First-principles data

formula	space group	system	theory	largest spin moment on one atom [μB]
VBr$_{3}$	-	nanosheet	LAK	1.882
Cu2FeSSe2	P3m1	-	HSE	3.129